Task: estimate the r²SCAN+rVV10 result for aniline adsorbed on bare rutile GeO2(110) (coverage 0.93 per nm², intact).
Answer: shortest adsorbate–surface N–Ge distance 2.08 Å, shortest donor-H-to-acceptor distance in N-H···O hydrogen bonds from the adsorbate 1.96 Å, largest adsorption-induced change in C-N bond length 0.060 Å, largest adsorption-induced change in N-H bond length 0.029 Å and largest adsorption-induced change in C-C bond length -0.013 Å